Simulation summary

At the r²SCAN+rVV10 level, ordered ZnSe₀.₂₅S₀.₇₅ (R3m, #160) shows a G-modulus of 34 GPa and an elastic modulus of 88 GPa.

At the r²SCAN level, the manganese nickel arsenide MnNi₆As (Fm3̄m, #225) shows a G-modulus of 85 GPa and an elastic modulus of 223 GPa.

According to r²SCAN, the indium aluminum nitride InAl₂N₃ (Cmc2₁, #36) has a G-modulus of 102 GPa and an elastic modulus of 258 GPa.

According to r²SCAN+U, CaCo3V4O12 (P1) has a G-modulus of 102 GPa and an elastic modulus of 264 GPa.

At the r²SCAN level, Hf3AlC (Cmcm) shows a G-modulus of 110 GPa and an elastic modulus of 266 GPa.

According to r²SCAN+rVV10, Ba₄Mg₃Al₅ intermetallic (P6₃/mmc, #194) has a G-modulus of 23 GPa and an elastic modulus of 55 GPa.

At the r²SCAN level, MgNiGa4 (Cmcm) shows a G-modulus of 35 GPa and an elastic modulus of 92 GPa.

At the r²SCAN+rVV10 level, NdDy3 (P63/mmc) shows a G-modulus of 25 GPa and an elastic modulus of 63 GPa.

According to r²SCAN+rVV10, CuGePSe (Pca21) has a G-modulus of 41 GPa and an elastic modulus of 106 GPa.

According to r²SCAN+rVV10, the aluminum zirconium nitride AlZr₃N₂ (P6₃/mmc, #194) has a G-modulus of 125 GPa and an elastic modulus of 305 GPa.

At the GGA-PBEsol level, ZrGe2 (Cmcm) shows a G-modulus of 80 GPa and an elastic modulus of 197 GPa.

According to r²SCAN, ordered Ba₀.₂Sr₀.₈O (C2/m, #12) has a G-modulus of 53 GPa and an elastic modulus of 132 GPa.

According to r²SCAN+rVV10, hexagonal HfB₂ has a G-modulus of 257 GPa and an elastic modulus of 580 GPa. Experiment gives it a shear modulus of 223 GPa (ceramic) and a Young's modulus of 500 GPa (298 K).

At the r²SCAN level, the hafnium thallium carbide Hf₄TlC₃ (P6₃/mmc, #194) shows a G-modulus of 125 GPa and an elastic modulus of 303 GPa.

At the r²SCAN level, TiAsTe (Immm, #71) shows a G-modulus of 69 GPa and an elastic modulus of 164 GPa.

According to GGA-PBEsol, MnP-type NiSi (Pnma, #62) has a G-modulus of 87 GPa and an elastic modulus of 226 GPa. Experiment gives NiSi (Pnma) a Young's modulus of 132 GPa (average for polycrystalline thin film).